Computed values

Al₄Ni₃(001) surface (C2/m), t_film = 13.6 Å by GGA-PBEsol (remark: doubtful) => density of states within about 0.2 eV of the Fermi level 0.503 states/eV per atom
CoAl (R-3m), (10-10) surface, 5.4 Å film by revPBE => density of states within about 0.2 eV of the Fermi level 0.853 states/eV per atom, spin polarisation near the Fermi level -30.58 %, largest spin moment on one atom 1.365 μB
Cu (Fm-3m), (001) surface, 5.3 Å film by GGA-PBEsol => density of states within about 0.2 eV of the Fermi level 0.318 states/eV per atom
AlY₂Si₂(100) surface (Immm), t_film = 8.1 Å by LDA (remark: doubtful) => density of states within about 0.2 eV of the Fermi level 0.644 states/eV per atom
NiTe, (10-10) film, about 14 Å thick, with S for the outermost Te by LDA => density of states within about 0.2 eV of the Fermi level 0.684 states/eV per atom
epsilon-TiO(101̄0) surface, t_film = 15.6 Å by r²SCAN => density of states within about 0.2 eV of the Fermi level 0.348 states/eV per atom
cubic TaC(001) surface, t_film = 6.7 Å by GGA-PBEsol => density of states within about 0.2 eV of the Fermi level 0.352 states/eV per atom
TiTaCAl (R3m) by optB88-vdW => density of states within about 0.2 eV of the Fermi level 0.328 states/eV per atom, mean Fermi velocity 3.554 10⁵ m/s